When Sc3Se2S2 (#12) is calculated with r²SCAN, the unscreened plasma energy of the conduction electrons is 3.08 eV, the lowest bare plasma energy over all polarisations is 2.79 eV, the lowest bulk plasmon energy is 1.33 eV, the transparency window width above the plasmon energy is 0.00 eV, the solar-weighted absorptance of an optically thick sample is 70 % and the luminous transmittance of a 10 nm thick film is 82 %. We ran r²SCAN on La3Rh4Zn4 (#71) and found that its unscreened plasma energy of the conduction electrons is 3.47 eV, its lowest bare plasma energy over all polarisations is 2.56 eV, its lowest bulk plasmon energy is 12.61 eV, its plasmonic figure of merit −ε′/ε″ at 633 nm is 0.13, its solar-weighted absorptance of an optically thick sample is 38 % and its luminous transmittance of a 10 nm thick film is 18 %. When Ti2AlB6 (#191) is calculated with r²SCAN, the unscreened plasma energy of the conduction electrons is 4.31 eV, the lowest bare plasma energy over all polarisations is 4.03 eV, the lowest bulk plasmon energy is 22.85 eV, the solar-weighted absorptance of an optically thick sample is 45 %, the luminous transmittance of a 10 nm thick film is 21 % and the bandwidth of hyperbolic dispersion is 0.00 eV. When DyMnGe (#62) is calculated with r²SCAN, the unscreened plasma energy of the conduction electrons is 1.91 eV, the lowest bare plasma energy over all polarisations is 1.80 eV, the lowest bulk plasmon energy is 15.68 eV, the solar-weighted absorptance of an optically thick sample is 52 %, the luminous transmittance of a 10 nm thick film is 28 % and the bandwidth of hyperbolic dispersion is 0.00 eV. When IrCuIn4 (#123) is calculated with r²SCAN, the unscreened plasma energy of the conduction electrons is 6.79 eV, the lowest bare plasma energy over all polarisations is 6.46 eV, the lowest bulk plasmon energy is 12.87 eV, the plasmonic figure of merit −ε′/ε″ at 633 nm is 0.76, the solar-weighted absorptance of an optically thick sample is 29 % and the luminous transmittance of a 10 nm thick film is 34 %. When MgRhP (#189) is calculated with r²SCAN, the unscreened plasma energy of the conduction electrons is 4.37 eV, the lowest bare plasma energy over all polarisations is 1.69 eV, the lowest bulk plasmon energy is 19.29 eV, the solar-weighted absorptance of an optically thick sample is 46 %, the luminous transmittance of a 10 nm thick film is 37 % and the bandwidth of hyperbolic dispersion is 0.77 eV. When Mn2Co2Ni2InGa (#115) is calculated with r²SCAN, the unscreened plasma energy of the conduction electrons is 5.41 eV, the lowest bulk plasmon energy is 14.59 eV, the plasmonic figure of merit −ε′/ε″ at 633 nm is 0.01, the solar-weighted absorptance of an optically thick sample is 45 %, the luminous transmittance of a 10 nm thick film is 26 % and the bandwidth of hyperbolic dispersion is 0.00 eV. We ran r²SCAN on MgTiCo2 (P4/mmm) and found that its unscreened plasma energy of the conduction electrons is 3.64 eV, its lowest bare plasma energy over all polarisations is 2.17 eV, its lowest bulk plasmon energy is 14.81 eV, its solar-weighted absorptance of an optically thick sample is 46 %, its luminous transmittance of a 10 nm thick film is 19 % and its bandwidth of hyperbolic dispersion is 0.24 eV. We ran r²SCAN on Nb5Au2 (I4/mmm) and found that its unscreened plasma energy of the conduction electrons is 4.97 eV, its lowest bare plasma energy over all polarisations is 3.34 eV, its lowest bulk plasmon energy is 11.64 eV, its solar-weighted absorptance of an optically thick sample is 38 %, its luminous transmittance of a 10 nm thick film is 18 % and its bandwidth of hyperbolic dispersion is 0.00 eV. When Hf4Bi2AsP (#164) is calculated with r²SCAN, the unscreened plasma energy of the conduction electrons is 2.37 eV, the lowest bare plasma energy over all polarisations is 2.07 eV, the lowest bulk plasmon energy is 18.01 eV, the solar-weighted absorptance of an optically thick sample is 48 %, the luminous transmittance of a 10 nm thick film is 29 % and the bandwidth of hyperbolic dispersion is 0.00 eV. When CaLa3S4 (#221) is calculated with r²SCAN+rVV10, the unscreened plasma energy of the conduction electrons is 5.06 eV, the lowest bulk plasmon energy is 2.12 eV, the transparency window width above the plasmon energy is 0.00 eV, the plasmonic figure of merit −ε′/ε″ at 633 nm is 0.72, the solar-weighted absorptance of an optically thick sample is 43 % and the luminous transmittance of a 10 nm thick film is 80 %. When Ta2Nb5Mo (I4/mmm) is calculated with r²SCAN, the unscreened plasma energy of the conduction electrons is 7.36 eV, the lowest bare plasma energy over all polarisations is 6.76 eV, the lowest bulk plasmon energy is 11.47 eV, the plasmonic figure of merit −ε′/ε″ at 633 nm is 0.09, the solar-weighted absorptance of an optically thick sample is 32 % and the luminous transmittance of a 10 nm thick film is 21 %.